Computed values

1. S4SnTi (space group Imma, No. 74): WC (remark: doubtful: it includes the strain energy of another functional's geometry) E_form -0.83 eV per atom
2. Al3CuRu2 (space group Pmma, No. 51): r²SCAN E_form -0.62 eV per atom
3. Lu2Sn2O7 (space group Fd-3m): PBEsol E_form -2.64 eV per atom
4. La3NTe3 (space group C2/m, No. 12): r²SCAN E_form -1.88 eV per atom
5. Cu2LaNi (space group R3m, No. 160): r²SCAN E_form -0.19 eV per atom
6. MgZrTiO5 (space group C2/m): rMS-RPBEl E_form -2.99 eV per atom
7. Ag6MnPt2 (space group Immm, No. 71): PBEsol E_form 0.04 eV per atom
8. CaO5Sr4 (space group I4/m, No. 87): HSE06 E_form -2.79 eV per atom